compound	system	functional	remark	vdW surface coverage fraction	maximum pinhole diameter [Å]	⟨z_top⟩ of the adsorbed molecules relative to the surface [Å]
TiN(100) (clean surface)	inhibitor layer of pivalic acid (bound by tBuCOOH → C5H9O2* + ½ H2), 1.78 nm² cell, 0.6 molecules per nm²	r2SCAN+rVV10	its electronic state is in doubt	0.17	12.2	5.8
amorphous SiO2 with 4.1×10¹⁴ OH/cm²	inhibitor layer of ethanol (bound by EtOH + OH* → C2H5O* + H2O), 1.45 nm² cell, 0.7 molecules per nm²	r2SCAN+rVV10	one patch of a glass that a learned potential made; the slab has a lower form; this layer may not form	0.14	11.1	1.4